{"compound": "Rh self-diffusion along the Σ5 (210)[001] symmetric tilt grain boundary in fcc Rh", "method": "r²SCAN", "remark": "this method missed its lab check", "migration activation energy of Rh monovacancies along [001] [eV]": 0.93, "migration activation energy of Rh monovacancies along [1-20] [eV]": 1.25, "activation energy for Rh self-interstitial migration along [001] [eV]": 0.76, "activation energy for Rh self-interstitial migration along [1-20] [eV]": 1.12}
{"compound": "Rh self-diffusion along the coincidence interface of Rh(111) with bcc Ta(110)", "system": "surface cell ratio 6:5, misorientation 19.5°, Ta strain ε1 = -0.4%, ε2 = -2.4%", "method": "RPBE", "remark": "the same calculation in r2SCAN missed its lab check; an idealized interface; metastable, as the host can rebuild around the defect", "migration activation energy of Rh monovacancies along [-101] [eV]": 1.43, "migration activation energy of Rh monovacancies along [1-21] [eV]": 1.44}
{"compound": "Rh self-diffusion along the coincidence interface of Rh(111) with N-terminated TiN(111)", "system": "surface cell ratio 16:13, misorientation 13.9°, ε1 = -0.4% and ε2 = -0.4% in TiN", "method": "r²SCAN", "remark": "this method missed its lab check; an idealized interface", "migration activation energy of Rh monovacancies along [-101] [eV]": 1.39, "migration activation energy of Rh monovacancies along [1-21] [eV]": 1.39, "activation energy for Rh self-interstitial migration along [-101] [eV]": 1.52, "activation energy for Rh self-interstitial migration along [1-21] [eV]": 1.52}
{"compound": "Rh self-diffusion along the coincidence interface of Rh(111) with N-terminated wurtzite AlN(000-1)", "system": "surface cell ratio 4:3, misorientation 30°, ε1 = -0.1% and ε2 = -0.1% in AlN", "method": "r²SCAN", "remark": "this method missed its lab check; an idealized interface; may depend on the cell's width", "migration activation energy of Rh monovacancies along [-101] [eV]": 1.59, "migration activation energy of Rh monovacancies along [1-21] [eV]": 1.59, "activation energy for Rh self-interstitial migration along [-101] [eV]": 0.10, "activation energy for Rh self-interstitial migration along [1-21] [eV]": 0.10}
{"compound": "Rh self-diffusion along the coincidence interface of Rh(111) with Ta-terminated WC-type TaN(0001)", "system": "surface cell ratio 16:13, misorientation 13.9°, ε1 = 1.5% and ε2 = 1.5% in TaN", "method": "PBEsol", "remark": "the same calculation in r2SCAN missed its lab check; an idealized interface", "migration activation energy of Rh monovacancies along [-101] [eV]": 1.59, "migration activation energy of Rh monovacancies along [1-21] [eV]": 1.59, "activation energy for Rh self-interstitial migration along [-101] [eV]": 1.25, "activation energy for Rh self-interstitial migration along [1-21] [eV]": 1.25}
{"compound": "Rh self-diffusion along the coincidence interface of Rh(111) with Si-terminated 3C-SiC(111)", "system": "surface cell ratio 4:3, misorientation 30°, ε1 = 0.7% and ε2 = 0.7% in SiC", "method": "r²SCAN", "remark": "this method missed its lab check; an idealized interface; may depend on the cell's width", "migration activation energy of Rh monovacancies along [-101] [eV]": 1.63, "migration activation energy of Rh monovacancies along [1-21] [eV]": 1.63}